First-principles data

## tetragonal AlZr2Cd (P4/mmm)
DFT-r2SCAN results
density: 6.605 g/cm³
mean distance to the nearest neighbour: 2.959 Å
lattice constant a: 3.010 Å
lattice constant c: 8.932 Å
mean distance from the Cd site to its 12 nearest neighbours: 3.160 Å

## NaInGeO4 (I-4)
DFT-r2SCAN results
density: 4.045 g/cm³
mean distance to the nearest neighbour: 1.881 Å
lattice constant a: 5.039 Å
lattice constant c: 8.876 Å
mean distance from the In site to its 4 nearest neighbours: 2.043 Å

## tetragonal Au2Ca3SrSb2 (P-4m2)
DFT-HSE06 results
density: 6.348 g/cm³
mean distance to the nearest neighbour: 3.276 Å
lattice constant a: 5.397 Å
lattice constant c: 7.591 Å
mean distance from Sr to its 8 nearest neighbours: 3.341 Å
mean distance from Ca to its 8 nearest neighbours: 3.286 Å

## tetragonal GaAsS4 (I-4)
DFT-r2SCAN results
density: 3.129 g/cm³
mean distance to the nearest neighbour: 2.198 Å
lattice constant a: 5.653 Å
lattice constant c: 9.062 Å

## RhCu2Al4 (R-3m)
DFT-r2SCAN results
density: 5.616 g/cm³
mean distance to the nearest neighbour: 2.476 Å
lattice constant a: 4.164 Å
lattice constant c: 19.96 Å
mean distance from the Cu site to its 11 nearest neighbours: 2.638 Å

## trigonal Tl2Al2SSe3 (P3m1)
DFT-r2SCAN results
density: 6.578 g/cm³
mean distance to the nearest neighbour: 2.722 Å
lattice constant a: 3.724 Å
lattice constant c: 15.38 Å
mean distance from the Al site to its 6 nearest neighbours: 2.550 Å

## tetragonal AlIn4CuTe8 (P-42m)
DFT-r2SCAN results
density: 5.412 g/cm³
mean distance to the nearest neighbour: 2.667 Å
lattice constant a: 6.265 Å
lattice constant c: 12.28 Å
mean distance from the Cu site to its 4 nearest neighbours: 2.596 Å

## trigonal Al3PtNb2 (P3m1)
DFT-r2SCAN results
density: 7.769 g/cm³
mean distance to the nearest neighbour: 2.735 Å
lattice constant a: 2.897 Å
lattice constant c: 13.58 Å
mean distance from the Nb site to its 12 nearest neighbours: 2.940 Å

## orthorhombic LaYSi2 (Amm2)
DFT-r2SCAN results
density: 4.925 g/cm³
mean distance to the nearest neighbour: 2.783 Å
lattice constant a: 3.916 Å
lattice constant b: 4.458 Å
lattice constant c: 10.97 Å
mean distance from the Y site to its 7 nearest neighbours: 3.105 Å

## tetragonal GaCaBa (P4/nmm)
DFT-r2SCAN results
density: 3.803 g/cm³
mean distance to the nearest neighbour: 3.262 Å
lattice constant a: 3.951 Å
lattice constant c: 13.82 Å
mean distance from the Ga site to its 12 nearest neighbours: 3.538 Å

## trigonal Be3Cd3Se5Te (P3m1)
DFT-r2SCAN results
density: 5.174 g/cm³
mean distance to the nearest neighbour: 2.379 Å
lattice constant a: 4.019 Å
lattice constant c: 20.34 Å
mean distance from the Be site to its 4 nearest neighbours: 2.377 Å

## triclinic SnAgBaNaTeS3 (P1)
DFT-r2SCAN results
density: 4.523 g/cm³
mean distance to the nearest neighbour: 2.609 Å
lattice constant a: 6.470 Å
lattice constant b: 6.528 Å
lattice constant c: 6.762 Å
mean distance from S to its 3 nearest neighbours: 2.622 Å

## Sc5TiIn2N2 (I4/mmm)
DFT-r2SCAN results
density: 5.114 g/cm³
mean distance to the nearest neighbour: 2.371 Å
lattice constant a: 6.299 Å
lattice constant c: 8.679 Å
mean distance from Ti to its 2 nearest neighbours: 2.122 Å
mean distance from Sc to its 2 nearest neighbours: 2.226 Å

## orthorhombic Cd2HgS2Se (Imm2)
DFT-r2SCAN results
density: 5.870 g/cm³
mean distance to the nearest neighbour: 2.574 Å
lattice constant a: 4.238 Å
lattice constant b: 4.240 Å
lattice constant c: 17.90 Å
mean distance from the Hg site to its 4 nearest neighbours: 2.621 Å

## NaZrO3 (C2/m)
DFT-r2SCAN results
density: 4.050 g/cm³
mean distance to the nearest neighbour: 2.021 Å
lattice constant a: 11.06 Å
lattice constant b: 4.039 Å
lattice constant c: 7.063 Å
β of the conventional cell: 122.5 °

## hexagonal SnNiO2 (P63/mmc)
DFT-r2SCAN results
remark: not the ground state
density: 6.917 g/cm³
mean distance to the nearest neighbour: 2.047 Å
lattice constant a: 3.076 Å
lattice constant c: 12.27 Å
mean distance from the Ni site to its 6 nearest neighbours: 2.044 Å

## orthorhombic SiIn (Amm2)
DFT-PBEsol results
density: 5.697 g/cm³
mean distance to the nearest neighbour: 2.618 Å
lattice constant a: 3.047 Å
lattice constant b: 10.76 Å
lattice constant c: 10.17 Å
mean distance from the In site to its first shell of neighbours: 2.984 Å

## tetragonal Ga2MoVHf2 (P-4m2)
DFT-r2SCAN results
density: 10.49 g/cm³
mean distance to the nearest neighbour: 2.671 Å
mean distance from V to its 8 nearest neighbours: 2.638 Å
mean distance from Mo to its 8 nearest neighbours: 2.638 Å

## tetragonal NiRuHfSi2 (I-4m2)
DFT-r2SCAN results
density: 9.189 g/cm³
mean distance to the nearest neighbour: 2.432 Å
lattice constant a: 3.801 Å
lattice constant c: 9.869 Å
mean distance from the Ru site to its 4 nearest neighbours: 2.310 Å

## monoclinic CdNa2SiSeTe3 (Cm)
DFT-r2SCAN results
density: 4.317 g/cm³
mean distance to the nearest neighbour: 2.589 Å
lattice constant a: 8.308 Å
lattice constant b: 8.708 Å
lattice constant c: 7.373 Å
β of the conventional cell: 110.8 °

## monoclinic Pd5Ge (C2/m)
DFT-r2SCAN results
density: 11.21 g/cm³
mean distance to the nearest neighbour: 2.531 Å
lattice constant a: 9.028 Å
lattice constant b: 4.264 Å
lattice constant c: 5.396 Å
β of the conventional cell: 120.4 °

## tetragonal CoMnTbSi2 (I-4m2)
DFT-PBEsol results
density: 7.506 g/cm³
mean distance to the nearest neighbour: 2.421 Å
mean distance from Mn to its 4 nearest neighbours: 2.275 Å
mean distance from Co to its 4 nearest neighbours: 2.275 Å

## RuAg4 (R-3m)
DFT-r2SCAN results
density: 10.73 g/cm³
mean distance to the nearest neighbour: 2.819 Å
lattice constant a: 2.819 Å
lattice constant c: 35.92 Å
mean distance from the Ag site to its 12 nearest neighbours: 2.863 Å

## orthorhombic PbCdSTe (Pmm2)
DFT-r2SCAN results
density: 6.572 g/cm³
mean distance to the nearest neighbour: 2.756 Å
lattice constant a: 4.418 Å
lattice constant b: 5.728 Å
lattice constant c: 4.786 Å
mean distance from the Pb site to its 4 nearest neighbours: 2.996 Å

## hexagonal SrLiP (P63/mmc)
DFT-HSE06 results
density: 3.148 g/cm³
mean distance to the nearest neighbour: 2.753 Å
lattice constant a: 4.361 Å
lattice constant c: 8.039 Å
mean distance from the P site to its 3 nearest neighbours: 2.518 Å

## trigonal TiAs2O6Cl2 (P-3)
rVV10 results
density: 2.772 g/cm³
mean distance to the nearest neighbour: 1.811 Å
lattice constant a: 5.151 Å
lattice constant c: 9.504 Å
mean distance from the Cl site to its first shell of neighbours: 2.155 Å

## tetragonal Pb2ZnBeAs4 (I-42m)
DFT-r2SCAN results
density: 6.533 g/cm³
mean distance to the nearest neighbour: 2.417 Å
lattice constant a: 5.897 Å
lattice constant c: 11.53 Å
mean distance from the Pb site to its 4 nearest neighbours: 2.705 Å

## monoclinic Mo2VTa (C2/m)
DFT-r2SCAN results
density: 11.28 g/cm³
mean distance to the nearest neighbour: 2.695 Å
lattice constant a: 5.447 Å
lattice constant b: 8.750 Å
lattice constant c: 2.795 Å
β of the conventional cell: 110.5 °

## rhombohedral Pt3MgSe8 (R-3m)
r2SCAN+D3(BJ) results
density: 7.875 g/cm³
mean distance to the nearest neighbour: 2.519 Å
lattice constant a: 7.458 Å
lattice constant c: 16.30 Å
mean distance from the Se site to its 3 nearest neighbours: 2.543 Å

## tetragonal NiZrTi2 (P4/mmm)
DFT-r2SCAN results
density: 6.162 g/cm³
mean distance to the nearest neighbour: 2.708 Å
lattice constant a: 3.061 Å
lattice constant c: 7.066 Å
mean distance from the Zr site to its 14 nearest neighbours: 3.091 Å

## triclinic copper selenite (CuSeO3) (P-1)
rVV10 results
remark: not the ground state
density: 4.410 g/cm³
mean distance to the nearest neighbour: 1.801 Å
lattice constant b: 5.540 Å
lattice constant c: 7.233 Å
mean distance from the Cu site to its 4 nearest neighbours: 1.990 Å

## cubic AlLa (Pm-3m)
DFT-r2SCAN results
density: 4.985 g/cm³
mean distance to the nearest neighbour: 3.299 Å
lattice constant a: 3.809 Å
mean distance from the La site to its 8 nearest neighbours: 3.299 Å
lab value: AlLa (Cmcm): density = 5.145 g/cm³ (X-ray density)